[BEEF-vdW on rev-vdW-DF2 geometries] bare rutile SnO2(110), ordered monolayer of the thiol C8H18S (R-SH → RS* + H*, R = octyl, H* on a surface anion), areal density 4.66 nm⁻², 2-molecule supercell (remark: not checked against measurements; sensitive to the slab's thickness; the slab's gap closes, so charge may pass between its sides): energy change per molecule on reaction of the gas with the uncoated surface (negative if energy is released) = -1.33 eV
[LC-ωPBE-D3(BJ)/SMD//B3LYP-D4] step [In(OH)3(NH2)]⁻ + HF → [InF(OH)3]⁻ + NH3 in aqueous medium, purely implicit solvation in pure water, undissociated molecules at 1 M (remark: checked against only a few measurements; the continuum hydrates HF too weakly; continuum solvation is poor at so high a charge): ΔG at 25 °C = -100.5 kJ mol⁻¹
[DFT (PBEsol)] Cl at the asymmetric 52.2° grain boundary (3 -4 0)/(2 -11 10) (Σ75) in fcc Cu, lowest arrangement found, 8.34 solute atoms per nm² (remark: not checked against measurements; the solute changed the boundary's structure): segregation energy from its most stable site in bulk Cu, mean per solute atom (negative if bound) = -2.06 eV
[ωB97M-V//ωB97X-D3(BJ)] gas-phase ion-pair dissociation e⁻ + SiHClI → SiClI⁺ + H⁻ + e⁻ (remark: not checked against measurements): minimum energy thermochemically required for the reaction at 0 K = 10.29 eV
[DFT (r2SCAN)] Bi interstitial in a-Al2O3, charge -1 e, most stable site in each amorphous cell, cell-averaged (remark: a learned potential made the glass): net atomic charge of Bi from Bader analysis = -0.59 e, spin moment of the whole cell (N↑ − N↓) = 0 μ_B
[HSE06 (partly with r2SCAN force constants) + T-matrix and Boltzmann transport] AlAs (aluminium arsenide), ruthenium substitutional on aluminum, defects of charge +1 at 1 × 10²⁰ cm⁻³, no scattering by free electrons or holes (remark: the same calculation in r2SCAN missed its lab check on dopants that give free carriers; the defect's scattering is probably a little low): mean phonon-defect scattering rate at 0.5 THz (force-constant perturbation only) = 0.0020 ns⁻¹, mean phonon-defect scattering rate at 1 THz (force-constant perturbation only) = 0.031 ns⁻¹, mean phonon-defect scattering rate at 1.5 THz (force-constant perturbation only) = 0.24 ns⁻¹, mean phonon-defect scattering rate at 2 THz (force-constant perturbation only) = 1.8 ns⁻¹, mean phonon-defect scattering rate at 3 THz (force-constant perturbation only) = 13 ns⁻¹, mean phonon-defect scattering rate at 4 THz (force-constant perturbation only) = 20 ns⁻¹
[r2SCAN-D4//ωB97X-D3(BJ)] ion-pair production in the gas phase (e + Al(SiH3)2 → Al(SiH3)⁺ + SiH3⁻ + e) (remark: not checked against measurements): minimum energy thermochemically required for the reaction at 0 K = 7.83 eV
[RPBE//rev-vdW-DF2] Al(CH3)3F_ads + MoOF3_ads → Al(CH3)2F_ads + MoO(CH3)F3_ads over Mo(110) (remark: this method puts whole depositions too far uphill; a pose with a barely broken bond is lower): ΔE_rxn (species adsorbed separately) = -0.16 eV
[PBE0-D3(BJ)] gas-phase reaction Ga(NEtMe)3 + HF → GaF(NEtMe)2 + HNEtMe: size of the imaginary frequency along the reaction coordinate at the transition state = 103 1/cm, d(F-H) of the breaking bond in the transition state = 1.036 angstrom, d(Ga-N) of the breaking bond in the transition state = 1.904 angstrom, length of the incipient N-H bond at the first-order saddle point = 1.436 angstrom, length of the incipient Ga-F bond at the first-order saddle point = 2.578 angstrom
[rev-vdW-DF2//r2SCAN+rVV10] (110) surface of silicon with every outermost atom terminated by a single hydrogen atom, etch step (*Si)(*SiH)2SiH + HF(g) → (*SiH)2SiHF + *SiH (HF breaking the Si-Si back bond), simulation cell of 1.25 nm² (remark: not checked against measurements): reactant adsorption energy (negative if bound) = -0.13 eV, energy change on forming the product from the separated reactants = -0.58 eV
[r2SCAN+rVV10] H substituting for Se in free-standing monolayer 2H-MoSe2 (remark: not checked against measurements): E^f[D^0] with H2 gas and solid Se as reservoirs = 2.40 eV
[HISS] near-interface W_In after H addition in a stack of amorphous Al2O3 on (001)-oriented bixbyite In2O3, at a depth of 6.6 Å from interface 1 in bixbyite In2O3 (remark: one site in one model; the passivant doesn't stay bonded at the defect; an unsure charge correction; the same calculation in HSE06 missed its lab check): (+4/+3) charge-transition level measured from the valence-band top of bixbyite In2O3 = 2.78 eV